As2FeMn2Mo [No. 115] by DFT (r2SCAN) => site magnetic moment (max.) 3.77 Bohr magnetons, net magnetization 0.00 T, absolute DOS spin polarization at EF 0.0 %, energy advantage of parallel spin alignment over the best alternative arrangement -60 meV per magnetic atom
K2MnO4 [Fd-3m] by r²SCAN+U => site magnetic moment (max.) 0.89 Bohr magnetons, net magnetization 0.10 T, energy advantage of parallel spin alignment over the best alternative arrangement 7.3 meV per magnetic atom
BaSrAlRuO6 [F-43m] by DFT (r2SCAN) => site magnetic moment (max.) 1.49 Bohr magnetons, net magnetization 0.00 T, energy advantage of parallel spin alignment over the best alternative arrangement -66 meV per magnetic atom
B4Co11Dy3 [No. 191] by DFT (PBE) (remark: 4f moments left out) => site magnetic moment (max.) 1.67 Bohr magnetons, net magnetization 0.39 T, absolute DOS spin polarization at EF 65 %, energy advantage of parallel spin alignment over the best alternative arrangement 7 meV per magnetic atom [experiment: saturation moment per atom = 1.08 μB]
CuF3 [No. 191] by DFT (r2SCAN) => site magnetic moment (max.) 1.13 Bohr magnetons, net magnetization 0.00 T, energy advantage of parallel spin alignment over the best alternative arrangement -272 meV per magnetic atom
CrCuGa [No. 194] by DFT (r2SCAN) => site magnetic moment (max.) 3.32 Bohr magnetons, net magnetization 0.00 T, absolute DOS spin polarization at EF 0.0 %, energy advantage of parallel spin alignment over the best alternative arrangement -157 meV per magnetic atom
Th6Mn23-type Co23Hf6 by DFT (r2SCAN) (remark: the magnetic order is undecided) => site magnetic moment (max.) 2.15 Bohr magnetons, net magnetization 1.05 T, absolute DOS spin polarization at EF 29 % [experiment: saturation moment per atom = 0.523 μB (Th6Mn23 type)]
Mn2PtTe3I2 [P-3m1] by r²SCAN+rVV10 => site magnetic moment (max.) 4.44 Bohr magnetons, net magnetization 0.00 T, absolute DOS spin polarization at EF 0.0 %, energy advantage of parallel spin alignment over the best alternative arrangement -86 meV per magnetic atom